DFT (r2SCAN) predicts that the (01-12) surface of KPaO3 [R-3c] has an ionization potential of 4.43 eV.